1. gamma-lithium orthothiophosphate: TASK TASK-calculated energy separation between the lowest direct gap and the fundamental gap 0.01 eV
2. Co7Ni3Ga4 [R3, rhombohedral], double counting: fixed, kelvin: 600: PBEsol+DMFT at 600 K with a fixed double counting, paramagnetic paramagnetic DMFT band gap 0.0 eV, DMFT mass renormalization 2.0, linear specific-heat coefficient γ (DMFT, per f.u.) 100.0 mJ/(mol K²), largest dynamically screened local magnetic moment along a single axis in the paramagnetic phase (DMFT) 0.5 μ_B, maximum DMFT instantaneous local moment √⟨m_z²⟩ 1.50 μ_B